Calculated properties

Q: What does DFT-r2SCAN give for ZrSrTeO6 (space group P312)?
A: The square root of the per-axis mean-square displacement (MSD) of Sr at 0 K is 0.042 Å, the square root of the per-axis mean-square displacement (MSD) of Zr at 0 K is 0.036 Å, the square root of the per-axis mean-square displacement (MSD) of Te at 0 K is 0.031 Å and the square root of the per-axis mean-square displacement (MSD) of O at 0 K is 0.057 Å.

Q: What does DFT-r2SCAN give for Pd2CsF5 (space group Imma)?
A: The square root of the per-axis mean-square displacement (MSD) of Cs at 0 K is 0.050 Å, the square root of the per-axis mean-square displacement (MSD) of Pd at 0 K is 0.039 Å and the square root of the per-axis mean-square displacement (MSD) of F at 0 K is 0.070 Å.

Q: What does r2SCAN+U give for ScGeMoO6 (space group P42nm)?
A: The square root of the per-axis mean-square displacement (MSD) of Sc at 0 K is 0.041 Å, the square root of the per-axis mean-square displacement (MSD) of Ge at 0 K is 0.034 Å, the square root of the per-axis mean-square displacement (MSD) of Mo at 0 K is 0.030 Å and the square root of the per-axis mean-square displacement (MSD) of O at 0 K is 0.053 Å.

Q: What does DFT-r2SCAN give for CsCl-type HgLa (space group Pm-3m)?
A: The square root of the per-axis mean-square displacement (MSD) of La at 0 K is 0.044 Å and the square root of the per-axis mean-square displacement (MSD) of Hg at 0 K is 0.046 Å.

Task: estimate the DFT-r2SCAN result for Mo2Cs3O6F3 (space group P63/mmc).
Answer: square root of the per-axis mean-square displacement (MSD) of Cs at 0 K 0.048 Å, square root of the per-axis mean-square displacement (MSD) of Mo at 0 K 0.041 Å, square root of the per-axis mean-square displacement (MSD) of O at 0 K 0.070 Å and square root of the per-axis mean-square displacement (MSD) of F at 0 K 0.065 Å

Q: What does DFT-r2SCAN give for W3Ni3C (space group Fd-3m)?
A: The square root of the per-axis mean-square displacement (MSD) of W at 0 K is 0.028 Å, the square root of the per-axis mean-square displacement (MSD) of Ni at 0 K is 0.037 Å and the square root of the per-axis mean-square displacement (MSD) of C at 0 K is 0.052 Å.

Task: estimate the DFT-r2SCAN result for Al5Lu3O12 (space group Ia-3d).
Answer: square root of the per-axis mean-square displacement (MSD) of Lu at 0 K 0.029 Å, square root of the per-axis mean-square displacement (MSD) of Al at 0 K 0.041 Å and square root of the per-axis mean-square displacement (MSD) of O at 0 K 0.051 Å

Task: estimate the DFT-r2SCAN result for Rb2PO3F (space group Pnma).
Answer: square root of the per-axis mean-square displacement (MSD) of Rb at 0 K 0.053 Å, square root of the per-axis mean-square displacement (MSD) of P at 0 K 0.049 Å, square root of the per-axis mean-square displacement (MSD) of O at 0 K 0.077 Å and square root of the per-axis mean-square displacement (MSD) of F at 0 K 0.082 Å

Q: What does DFT-r2SCAN give for VN (space group I41md)?
A: The square root of the per-axis mean-square displacement (MSD) of V at 0 K is 0.031 Å and the square root of the per-axis mean-square displacement (MSD) of N at 0 K is 0.047 Å.

Task: estimate the DFT-r2SCAN result for InMnZnS4 (space group Imma).
Answer: square root of the per-axis mean-square displacement (MSD) of Zn at 0 K 0.048 Å, square root of the per-axis mean-square displacement (MSD) of Mn at 0 K 0.046 Å, square root of the per-axis mean-square displacement (MSD) of In at 0 K 0.041 Å and square root of the per-axis mean-square displacement (MSD) of S at 0 K 0.052 Å

Task: estimate the DFT-r2SCAN result for La2OSeF2 (space group R-3m).
Answer: square root of the per-axis mean-square displacement (MSD) of La at 0 K 0.033 Å, square root of the per-axis mean-square displacement (MSD) of O at 0 K 0.061 Å, square root of the per-axis mean-square displacement (MSD) of Se at 0 K 0.042 Å and square root of the per-axis mean-square displacement (MSD) of F at 0 K 0.063 Å

Task: estimate the DFT-r2SCAN result for Ni3Hf3As4 (space group I-43d).
Answer: square root of the per-axis mean-square displacement (MSD) of Hf at 0 K 0.032 Å, square root of the per-axis mean-square displacement (MSD) of Ni at 0 K 0.039 Å and square root of the per-axis mean-square displacement (MSD) of As at 0 K 0.037 Å

Q: What does DFT-r2SCAN give for Zn2CaAs2 (space group P-3m1)?
A: The square root of the per-axis mean-square displacement (MSD) of Ca at 0 K is 0.053 Å, the square root of the per-axis mean-square displacement (MSD) of Zn at 0 K is 0.048 Å and the square root of the per-axis mean-square displacement (MSD) of As at 0 K is 0.041 Å.

Task: estimate the r2SCAN+rVV10 result for Bi2OF4 (space group C2/c).
Answer: square root of the per-axis mean-square displacement (MSD) of Bi at 0 K 0.032 Å, square root of the per-axis mean-square displacement (MSD) of O at 0 K 0.054 Å and square root of the per-axis mean-square displacement (MSD) of F at 0 K 0.067 Å

Q: What does r2SCAN+U give for NiCaF6 (space group R-3)?
A: The square root of the per-axis mean-square displacement (MSD) of Ca at 0 K is 0.055 Å, the square root of the per-axis mean-square displacement (MSD) of Ni at 0 K is 0.041 Å and the square root of the per-axis mean-square displacement (MSD) of F at 0 K is 0.070 Å.

Q: What does DFT-r2SCAN give for AlGa2MnS6 (space group C2/c)?
A: The square root of the per-axis mean-square displacement (MSD) of Mn at 0 K is 0.046 Å, the square root of the per-axis mean-square displacement (MSD) of Ga at 0 K is 0.042 Å, the square root of the per-axis mean-square displacement (MSD) of Al at 0 K is 0.054 Å and the square root of the per-axis mean-square displacement (MSD) of S at 0 K is 0.052 Å.